First-principles data

* (001) ε-Au₃In surface, outermost layer 2 Au, subsurface AuIn: DFT-r2SCAN surface relaxation Δz of the outer Au atoms (relative to the slab center, outward positive) -0.16 angstrom
* (100) Cu₂SiSeS₂ surface (No. 44), outermost layer Cu₂SiSeS₂, subsurface Cu₂SiSeS₂: DFT-r2SCAN surface relaxation Δz of the outer Se atoms (relative to the slab center, outward positive) 0.01 angstrom, surface relaxation Δz of the outer S atoms (relative to the slab center, outward positive) 0.31 angstrom, surface relaxation Δz of the outer Si atoms (relative to the slab center, outward positive) -0.64 angstrom, surface relaxation Δz of the outer Cu atoms (relative to the slab center, outward positive) -0.63 angstrom
* (010) CaP₄O₁₁ surface (No. 14), outermost layer O, subsurface O, O, O, P and P: DFT-r2SCAN surface relaxation Δz of the outer O atoms (relative to the slab center, outward positive) -1.86 angstrom
* (001) RuMo₂S₄ surface (No. 2), outermost layer S, subsurface S and Ru: DFT-r2SCAN surface relaxation Δz of the outer S atoms (relative to the slab center, outward positive) 0.01 angstrom
* (001) CaNiGa₆ surface (No. 123), outermost layer a half layer of Ca, subsurface Ga: DFT-r2SCAN surface relaxation Δz of the outer Ca atoms (relative to the slab center, outward positive) -0.38 angstrom
* TlAgTe (Pnma), (100) surface, ending in Tl over Ag: r2SCAN+rVV10 surface relaxation Δz of the outer Tl atoms (relative to the slab center, outward positive) -0.39 angstrom
* (110) MnB₄ surface (No. 71), outermost layer 2 B, subsurface Mn: DFT-r2SCAN surface relaxation Δz of the outer B atoms (relative to the slab center, outward positive) -0.12 angstrom
* (102) MgCdZn₂S₄ surface (No. 121), outermost layer MgCdZn₂S₄, subsurface MgCdZn₂S₄: DFT-r2SCAN surface relaxation Δz of the outer S atoms (relative to the slab center, outward positive) 0.11 angstrom, surface relaxation Δz of the outer Mg atoms (relative to the slab center, outward positive) -0.34 angstrom, surface relaxation Δz of the outer Zn atoms (relative to the slab center, outward positive) -0.47 angstrom, surface relaxation Δz of the outer Cd atoms (relative to the slab center, outward positive) -0.39 angstrom
* BaNb4O6 (P4/mmm), (101) surface, ending in half a plane of BaNb over NbO2: DFT-r2SCAN surface relaxation Δz of the outer Ba atoms (relative to the slab center, outward positive) -0.18 angstrom, surface relaxation Δz of the outer Nb atoms (relative to the slab center, outward positive) -0.27 angstrom
* (10-14) BaCu₂Ga surface (No. 166), outermost layer Cu, subsurface BaGa: DFT-r2SCAN surface relaxation Δz of the outer Cu atoms (relative to the slab center, outward positive) -0.39 angstrom
* (010) In₂S₃ surface (No. 9), outermost layer InS₂, subsurface InS: r2SCAN+rVV10 surface relaxation Δz of the outer In atoms (relative to the slab center, outward positive) -0.37 angstrom
* (01-11) Li₃NdBi₂ surface (No. 164), outermost layer a half layer of Li, subsurface Li and Bi: DFT-r2SCAN surface relaxation Δz of the outer Li atoms (relative to the slab center, outward positive) -0.52 angstrom
* (10-1) C₆H₈KN₅O₂ surface (No. 15), outermost layer a half layer of K, subsurface 2 H: r2SCAN+rVV10 surface relaxation Δz of the outer K atoms (relative to the slab center, outward positive) -0.01 angstrom
* (001) RbEr₂Cu₃S₅ surface (No. 63), outermost layer a half layer of RbCuS, subsurface S: DFT-r2SCAN surface relaxation Δz of the outer Rb atoms (relative to the slab center, outward positive) -0.10 angstrom, surface relaxation Δz of the outer Cu atoms (relative to the slab center, outward positive) -0.33 angstrom, surface relaxation Δz of the outer S atoms (relative to the slab center, outward positive) 0.11 angstrom
* (100) SrPdF₄ surface (No. 140), outermost layer 2 F, subsurface SrPd: DFT-r2SCAN surface relaxation Δz of the outer F atoms (relative to the slab center, outward positive) -0.07 angstrom
* BiCoSeO6 (P-31c), (10-10) surface, ending in half a plane of Bi2O4 over CoSe: r2SCAN+U surface relaxation Δz of the outer Bi atoms (relative to the slab center, outward positive) -0.16 angstrom
* CrGeTe3 (R-3), (0001) surface, ending in 3 Te over Ge: r2SCAN+rVV10 surface relaxation Δz of the outer Te atoms (relative to the slab center, outward positive) 0.02 angstrom
* (100) Ba₂Ge₂Te₅ surface (No. 33), outermost layer Te, subsurface Ge and Te: r2SCAN+rVV10 surface relaxation Δz of the outer Te atoms (relative to the slab center, outward positive) 0.16 angstrom
* (10-10) hP16-WB₃ surface (No. 194), outermost layer WB₄, subsurface W₂B₄: DFT-r2SCAN surface relaxation Δz of the outer W atoms (relative to the slab center, outward positive) -0.09 angstrom, surface relaxation Δz of the outer B atoms (relative to the slab center, outward positive) 0.01 angstrom
* CaBe13 (Fm-3c), (110) surface, ending in half a plane of CaBe over Be: DFT-r2SCAN surface relaxation Δz of the outer Be atoms (relative to the slab center, outward positive) -0.01 angstrom, surface relaxation Δz of the outer Ca atoms (relative to the slab center, outward positive) 0.03 angstrom
* (111) ZnAl₂O₄ spinel surface, outermost layer a half layer of Al, subsurface Zn: DFT-r2SCAN surface relaxation Δz of the outer Al atoms (relative to the slab center, outward positive) -0.33 angstrom
* (10-11) Sc₂O₃ surface (No. 167), outermost layer O, subsurface Sc: DFT-r2SCAN surface relaxation Δz of the outer O atoms (relative to the slab center, outward positive) -0.12 angstrom
* (110) PBr₇ surface (No. 62), outermost layer Br, subsurface a half layer of Br, Br, P, a half layer of Br, 2 Br and Br: r2SCAN+rVV10 surface relaxation Δz of the outer Br atoms (relative to the slab center, outward positive) 0.06 angstrom
* U2SbN2 (I4/mmm), (001) surface, ending in half a plane of Sb over U: DFT-r2SCAN surface relaxation Δz of the outer Sb atoms (relative to the slab center, outward positive) -0.24 angstrom